Computed values

Formula; Symmetry; System; Functional; Remark; Theoretical energy of the lowest unoccupied state relative to the highest occupied state [eV]
Cd2MgPAs; P3m1; neutral Cd interstitial, simulation box of 30 atoms; LDA; -; 0.000
Mn3BiO8; R-3m; -; PBE; -; 0.098
ZnCdO2; P3m1; Al atom occupying a Cd lattice site (site 2 of 3), 1 in every 12 substituted; LDA; -; 0.000
triclinic RuP4; -; neutral P vacancy (site 2 of 6), simulation box of 30 atoms; PBE+rVV10L; doubtful: the moment doesn't fit the electron count, so bands are partly filled on this k-mesh; 0.000